Calculated properties

Calculations on neutral carbon at an interstitial site in cubic YZr3N4 (Pm-3m, No. 221) (calculated in a cell of 32 atoms) with hybrid DFT (HSE06) yield a N(E) within ~0.4 eV of E_F of 0.209 states/eV per atom. With DFT-PBEsol, we obtain for the (1 1 0) surface plane of tetragonal Ag5Ga4 (I4/mmm, No. 139) (slab thickness = 7.0 Å) a surface formation energy of 0.62 J/m^2. With HSEsol, we obtain for the (1 0 0) surface plane of orthorhombic SrCrMn2F8 (Cmmm, No. 65) (slab thickness = 7.0 Å) (remark: not the ground state) a net magnetic moment μ of 1.17 Bohr magnetons per atom. Calculations on neutral boron at an interstitial site in tetragonal Ti3Al (I4/mmm, No. 139) (calculated in a cell of 36 atoms) with rev-vdW-DF2 yield a N(E) within ~0.4 eV of E_F of 1.062 states/eV per atom. Calculations on a neutral Ag-on-Al antisite in Ag6GaAl (P4/mmm) (32-atom cell) with hybrid DFT (HSE06) yield a N(E) within ~0.4 eV of E_F of 0.238 states/eV per atom. With DFT (r2SCAN), we obtain for tetragonal SrRuCoAs2 (I-4m2, No. 119) a lattice parameter a of 3.968 Å and a c-axis lattice parameter of 12.12 Å. With DFT (LDA), we obtain for the (010) surface of BeHg5Te6 (Cm) (13.5 Å film) an E_vac − E_CBM of 4.57 eV. Calculations on Y3Pd2Mg (P4/mmm) with hybrid DFT (HSE06) yield a N(E) within ~0.4 eV of E_F of 0.573 states/eV per atom.